Simulation summary

crystal & system & functional & remark & result \\
\hline
clean copper (111) surface & tricarbonyl(2,3-dimethylbutadiene)ruthenium adsorbed on a full inhibitor layer of butylphosphonic acid (bound by BuPO3H2 → PC4H10O3* + ½ H2; 5.4 per nm²), A = 1.48 nm², P = 10 Pa & transition-state theory on optB88-vdW//r²SCAN+rVV10 & not checked against measurements; with estimated vibrations & log10 of the equilibrium fractional coverage by the intact molecule, ignoring reactions (250 °C) -9.6 \\
amorphous SiO$_{2}$ bearing 4.1 fluorine atoms per square nanometer & RuO4 adsorbed, A = 1.45 nm², P = 10 Pa & transition-state theory on HSE06-D3(BJ)//r²SCAN+rVV10 & not checked against measurements; one patch of a glass that a learned potential made; the slab has a lower form & log10 of the equilibrium fractional coverage by the intact molecule, ignoring reactions (250 °C) -6.1 \\
hydroxylated monoclinic ZrO2(-111), with 4.5 bridging OH per nm² & HfCl4 adsorbed on a full inhibitor layer of aniline (bound by aniline + OH* → C6H6N* + H2O; 2.3 per nm²), 1.33 nm² cell, gas at 10 Pa & transition-state theory on r²SCAN+rVV10 & not checked against measurements; with estimated vibrations & log10 of the equilibrium fractional coverage by the intact molecule, ignoring reactions (250 °C) 0.0 \\
bare W(110) & bis(tert-butylimido)bis(dimethylamido)molybdenum adsorbed on a full inhibitor layer of ethanol (bound by EtOH → C2H5O* + ½ H2; 6.7 per nm²), 1.48 nm² cell, gas at 10 Pa & transition-state theory on r²SCAN+rVV10 & not checked against measurements; with estimated vibrations & log10 of the equilibrium fractional coverage by the intact molecule, ignoring reactions (250 °C) -8.9 \\
amorphous TiO$_{2}$ surface bearing 4.1 OH groups per nm² & dichlorobis(cyclopentadienyl)hafnium adsorbed, A = 1.46 nm², P = 10 Pa & transition-state theory on rev-vdW-DF2//r²SCAN+rVV10 & not checked against measurements; one patch of a glass that a learned potential made & log10 of the equilibrium fractional coverage by the intact molecule, ignoring reactions (250 °C) -4.7 \\
amorphous Ta$_{2}$O$_{5}$ surface bearing 4.7 OH groups per nm² & MoO2Cl2 adsorbed on a full inhibitor layer of butanethiol (bound by BuSH + OH* → C4H9S* + H2O; 3.1 per nm²), less one molecule per cell,, A = 1.27 nm², P = 10 Pa & transition-state theory on rev-vdW-DF2//r²SCAN+rVV10 & not checked against measurements; one patch of a glass that a learned potential made; the slab has a lower form; with estimated vibrations & log10 of the equilibrium fractional coverage by the intact molecule, ignoring reactions (400 °C) -8.0 \\
clean (001) surface of C54-TiSi$_{2}$ & 3-hexyne adsorbed, A = 1.57 nm², P = 10 Pa & transition-state theory on optB88-vdW//r²SCAN+rVV10 & not checked against measurements; the adsorbed molecule has a nearly broken bond; the slab has a lower form & log10 of the equilibrium fractional coverage by the intact molecule, ignoring reactions (250 °C) 0.0 \\
bare Ru(0001) & isopropanol adsorbed, 1.01 nm² cell, gas at 10 Pa & transition-state theory on rev-vdW-DF2//r²SCAN+rVV10 & this method missed its lab check on desorption & log10 of the equilibrium fractional coverage by the intact molecule, ignoring reactions (250 °C) -4.3 \\
clean molybdenum (110) surface & TaCl5 adsorbed on a full inhibitor layer of butanethiol (bound by BuSH → C4H9S* + ½ H2; 5.9 per nm²), A = 1.54 nm², P = 10 Pa & transition-state theory on rev-vdW-DF2//r²SCAN+rVV10 & not checked against measurements; with estimated vibrations & log10 of the equilibrium fractional coverage by the intact molecule, ignoring reactions (400 °C) -9.0 \\
Cu2O(100) with 5.6 bridging OH per nm² (a model of copper's native oxide) & Hf(NO3)4 adsorbed, 1.43 nm² cell, gas at 10 Pa & transition-state theory on HSE06-D3(BJ)//r²SCAN+rVV10 & not checked against measurements & log10 of the equilibrium fractional coverage by the intact molecule, ignoring reactions (250 °C) -0.5 \\
amorphous Al$_{2}$O$_{3}$ surface bearing 7.2 OH groups per nm² & HfCl4 adsorbed on a full inhibitor layer of bis(dimethylamino)dimethylsilane (bound by SiMe2(NMe2)2 + H* → SiC4H12N* + C2H7N; 1.8 per nm²), A = 1.11 nm², P = 10 Pa & transition-state theory on ωB97M-V//r²SCAN+rVV10 & not checked against measurements; one patch of a glass that a learned potential made; the slab has a lower form; with estimated vibrations & log10 of the equilibrium fractional coverage by the intact molecule, ignoring reactions (250 °C) 0.0 \\
amorphous Si3N4 with 4.3 NH2 and 4.3 NH per nm² & H2 adsorbed on a full inhibitor layer of trichloro(propyl)silane (bound by Si(nPr)Cl3 + H* → SiC3H7Cl2* + HCl; 2.6 per nm²), 1.16 nm² cell, gas at 10 Pa & transition-state theory on HSE06-D3(BJ)//r²SCAN+rVV10 & r2SCAN+rVV10 missed its lab check on layers' densities and losses; one patch of a glass that a learned potential made; the slab has a lower form & log10 of the equilibrium fractional coverage by the intact molecule, ignoring reactions (250 °C) -7.7 \\
pristine (100) surface of TiN & bis(ethylcyclopentadienyl)ruthenium adsorbed on a full inhibitor layer of butanethiol (bound by BuSH → C4H9S* + ½ H2; 5.6 per nm²), A = 1.78 nm², P = 10 Pa & transition-state theory on r²SCAN+rVV10 & not checked against measurements; its electronic state is in doubt; the reference layer relaxed to a lower form; with estimated vibrations & log10 of the equilibrium fractional coverage by the intact molecule, ignoring reactions (250 °C) -10.5 \\
amorphous HfO$_{2}$ surface bearing 6.7 OH groups per nm² & MoO2Cl2 adsorbed on a full inhibitor layer of 3-hexyne (bound by hexyne + H* → C6H11*; 2.5 per nm²), A = 1.19 nm², P = 10 Pa & transition-state theory on rev-vdW-DF2//r²SCAN+rVV10 & not checked against measurements; one patch of a glass that a learned potential made; with estimated vibrations & log10 of the equilibrium fractional coverage by the intact molecule, ignoring reactions (400 °C) -11.0 \\
Si(110):H with one Si–H bond per top-layer atom & SiHCl3 adsorbed, A = 1.25 nm², P = 10 Pa & transition-state theory on r²SCAN+rVV10 & not checked against measurements & log10 of the equilibrium fractional coverage by the intact molecule, ignoring reactions (250 °C) -9.8 \\